DFT results

When the gas-phase reaction ZrMe4 + H2O → ZrMe3(OH) + CH4 is calculated with PBE0-D3(BJ), the magnitude of the imaginary vibrational frequency at the first-order saddle point is 928 cm⁻¹, the d_TS(O-H), breaking bond is 1.142 Å, the d_TS(Zr-C), breaking bond is 2.426 Å, the r‡(C···H), forming is 1.497 Å and the r‡(Zr···O), forming is 2.207 Å. When the gas-phase reaction Sc(N(CH3)2)3 → Sc(CH3NCH2)(N(CH3)2) + HN(CH3)2 is calculated with PBE0-D3(BJ), the ν‡ (magnitude of the imaginary frequency) is 1282 cm⁻¹, the d_TS(C-H), breaking bond is 1.548 Å, the d_TS(Sc-N), breaking bond is 2.164 Å and the d(N–H) at the transition state for the incipient bond is 1.277 Å. We ran ωB97M-V on the gas-phase reaction PH2(CF3) → PH + CHF3 (remark: the program warned about an electronic state) and found that its magnitude of the imaginary vibrational frequency at the first-order saddle point is 226 cm⁻¹, its d_TS(P-H), breaking bond is 1.643 Å, its d_TS(P-C), breaking bond is 2.488 Å and its r‡(C···H), forming is 1.209 Å. When the gas-phase reaction CH3C(CH2)OH → CH3CCH + H2O is calculated with PBE0-D3(BJ), the ν‡ (magnitude of the imaginary frequency) is 1343 cm⁻¹, the d_TS(C-H), breaking bond is 1.554 Å, the d_TS(C-O), breaking bond is 1.703 Å and the d(O–H) at the transition state for the incipient bond is 1.122 Å. When the gas-phase reaction Pt(CH3)2(cod) → Pt(cyclo[CH2CH2CHCHCH2CHCHCH])(CH3) + CH4 (cod: 1,5-cyclooctadiene) is calculated with PBE0-D3(BJ) (remark: a bond opens before this saddle, over an unknown barrier), the ν‡ (magnitude of the imaginary frequency) is 1065 cm⁻¹, the d_TS(C-H), breaking bond is 1.764 Å, the d_TS(Pt-C), breaking bond is 2.143 Å and the d(C–H) at the transition state for the incipient bond is 1.59 Å. We ran PBE0-D3(BJ) on the gas-phase reaction TiCp2(OiPr)2 → TiCp2(OH)(OiPr) + propene and found that its magnitude of the imaginary vibrational frequency at the first-order saddle point is 1146 cm⁻¹, its d_TS(C-H), breaking bond is 1.636 Å, its d_TS(O-C), breaking bond is 1.610 Å and its r‡(O···H), forming is 1.089 Å. When the gas-phase reaction Nb(NEt2)5 → NbH(NEt2)4 + EtN=CHMe is calculated with PBE0-D3(BJ), the magnitude of the imaginary vibrational frequency at the first-order saddle point is 394 cm⁻¹, the d_TS(C-H), breaking bond is 1.775 Å, the d_TS(Nb-N), breaking bond is 2.422 Å and the r‡(Nb···H), forming is 1.865 Å. When the gas-phase reaction BBr3 + NH3 → BBr2(NH2) + HBr is calculated with PBE0-D3(BJ), the magnitude of the imaginary vibrational frequency at the first-order saddle point is 616 cm⁻¹, the d_TS(N-H), breaking bond is 1.189 Å, the d_TS(B-Br), breaking bond is 2.910 Å, the r‡(Br···H), forming is 1.795 Å and the r‡(B···N), forming is 1.502 Å.